| Formula | System | Theory | Remark | Outward kinetic energy left to the HfClO2 once it has escaped (estimated after a recoil of 20.65 eV) [eV] |
|---|---|---|---|---|
| rearranged form of bare monoclinic HfO2(001), then modified (O replaced by 2 Cl: 0.9 per nm²) | recoil ejection of HfCl from the surface, kick along the outward normal to the group HfCl as a whole, which has 4 Hf-O bonds to the surface and whose Hf lies 1.77 Å below the highest atom, 1.06 nm² cell at 0 K | r2SCAN molecular dynamics | not checked against measurements; may be off, as the trajectory didn't conserve energy well | 0.01 |